At the N12 level, Se at the In position in wolframite-type InVO4 (space group P2/c, No. 13) (1 in 8) shows a total spin moment per cell of 0.998 μB and a largest atomic spin magnetic moment of 0.741 μB.
At the DFT-r2SCAN level, HfTa5Mo4 (space group P4/mmm, No. 123) shows a calculated Eg of 0.0 eV.
According to DFT-r2SCAN, MgTa3B8 (space group P6/mmm) has an a-axis lattice constant of 3.076 Å and a c lattice constant of 13.54 Å.
At the MACE-MPA-0 (machine-learned potential) level, a neutral S vacancy (2-fold site) in Tl2Sn2S3 (space group C2/c) (28-atom cell, from the pure elements) shows a formation enthalpy of 1.9 eV.
According to DFT-PBEsol, Sn at the Ti position in Ba3ScTi2O9 (space group P-3m1, No. 164) (1 in 4) has a D(E) averaged from about 0.4 eV below to about 0.4 eV above EF of 0.569 states/eV per atom, a spin polarization near EF of -14.15 %, a total spin moment per cell of 1.12 μB and a largest atomic spin magnetic moment of 0.129 μB.
According to DFT-HSE06, the (0001) face of Sc4Ir2Rh (space group R-3m, No. 166) (7.3 Å film) has a calculated Eg of 0.0 eV.
According to DFT-r2SCAN, a neutral Na antisite on the Pd site in a sheet of Na2PdCl6 (36-atom cell) has a total spin moment per cell of 3 μB and a largest atomic spin magnetic moment of 0.383 μB.
According to DFT-PBEsol, the (001) face of LaCoGe2 (space group Cmcm, No. 63) (8.4 Å film) has a D(E) averaged from about 0.2 eV below to about 0.2 eV above EF of 0.860 states/eV per atom.
According to DFT-r2SCAN, BaSrIr2O6 (space group P3m1, No. 156) has a ρ of 8.059 g/cm3, a nearest-neighbor distance averaged over all atoms of 2.155 Å, an a-axis lattice constant of 5.695 Å, a c lattice constant of 5.175 Å, an avg. distance from Ba to its 9 NNs of 2.842 Å and an avg. distance from Sr to its 9 NNs of 2.807 Å.
At the DFT-r2SCAN level, Ba4NiO6 (space group R-3c, No. 167) shows an a-axis lattice constant of 10.08 Å and a c lattice constant of 12.66 Å.
At the PBEsol+DMFT level, the (110) surface of Mn2IrSi (space group F-43m) (8.1 Å film) shows a maximum long-time d-shell magnetic moment in the paramagnetic phase of 3.630 μB and a largest equal-time local magnetic moment of any d shell of 3.776 μB.
At the DFT-PBEsol level, a neutral Mn antisite on the Po site in Ba2PoMnO6 (space group Fm-3m, No. 225) (40-atom cell, from the pure elements) (remark: not the ground state) shows a formation enthalpy of -0.7 eV.
At the WC level, RbK2Bi (space group P-6m2) shows a calculated Eg of 0.0 eV.
According to vdW-DF-C09, a neutral Sc-on-Zn antisite (site 1 of 2) in Sc4Zn3Al (space group R-3m) (32-atom cell, from the pure elements) (remark: doubtful: it includes the strain energy of another functional's geometry) has a formation enthalpy of 1.7 eV.
At the rVV10 level, W3VS5Se3 (space group Pm, No. 6) shows a D(E) averaged from about 0.4 eV below to about 0.4 eV above EF of 0.318 states/eV per atom.
At the r²SCAN+D3(BJ) level, neutral H in an interstitial position in ordered MoS1.5Te0.5 (space group P2/m, No. 10) (24-atom cell) shows a largest host-atom relaxation distance of 0.053 Å.
At the DFT-r2SCAN level, the (11-20) surface of SrNiF6 (space group R-3m) (7.1 Å film) shows an electron affinity χ of 7.3 eV.
At the DFT-HSE06 level, the (101) face of Sr3Au2Sn (space group P4/mmm, No. 123) (14.4 Å film) (remark: doubtful: it includes the strain energy of another functional's geometry) shows a γ_surf of 0.7 J m⁻².
According to DFT-PBEsol, the (010) face of AgTlS (space group Pnma, No. 62) (6.5 Å film) has a γ_surf of 0.3 J m⁻².
At the HSE06+D3 level, a nanosheet of ordered PtS1.5Se0.5 (space group P21/m, No. 11) (2 layers) shows a nearest-neighbor distance averaged over all atoms of 2.388 Å, a vertical height h between the lowest and highest atoms of 8.262 Å and a mean interlayer spacing ⟨d⟩ of 5.384 Å.
According to rVV10, Rb2NaIrCl6 (space group P-3m1) has a calculated Eg of 2.0 eV.
According to DFT-PBEsol, La2Cu3ZnSn4 (space group P-4m2, No. 115) has a volume of 21 Å³/atom.
At the PET-OMAD-S (machine-learned potential) level, the (001) face of Ca4IrCu (space group C2/c, No. 15) (5.3 Å film) shows a γ_surf of 0.3 J m⁻².
According to DFT-PBEsol, a neutral vacancy on the O sublattice (next to 2 Cr and 1 Te) in MnCr2TeO8 (space group Cmmm, No. 65) (24-atom cell) (remark: not the ground state) has a D(E) averaged from about 0.4 eV below to about 0.4 eV above EF of 0.389 states/eV per atom, a spin polarization near EF of 45.66 %, a total spin moment per cell of 15.7 μB and a largest atomic spin magnetic moment of 2.391 μB.
At the r²SCAN+SOC level, the (101) face of Ru2Ir3Zn (space group P4/mmm, No. 123) (13.1 Å film) shows a work function φ of 4.6 eV.
At the DFT-HSE06 level, the (100) surface of Pd3Sn (space group I4/mmm) (8.1 Å film) shows a work function φ of 4.5 eV.
According to DFT-r2SCAN, a neutral C antisite on the N site (site 3 of 7) in Nb3Mo5CN7 (space group Pm, No. 6) (32-atom cell, from the pure elements) has a formation enthalpy of 0.9 eV.
According to SG4, Pt2GeBi (space group Pbcm, No. 57) (remark: doubtful: it includes the strain energy of another functional's geometry) has a ΔHf of -0.3 eV/atom.
At the BEEF-vdW level, Ti2Ta5 (space group I4/mmm) shows a calculated Eg of 0.0 eV.
According to MS1, Mg2La3In (space group P4/mmm, No. 123) (remark: doubtful: it includes the strain energy of another functional's geometry) has a ΔHf of -0.3 eV/atom.
At the AM05 level, Ni substituting for Ge in Ti5Ge3 (space group P63/mcm) (1 in 12) shows a D(E) averaged from about 0.4 eV below to about 0.4 eV above EF of 0.818 states/eV per atom.
According to DFT (LDA), Pb substituting for Zr (14-fold site) in Zr3AlN (space group Cmcm) (16.7% Pb) has a D(E) averaged from about 0.4 eV below to about 0.4 eV above EF of 0.610 states/eV per atom.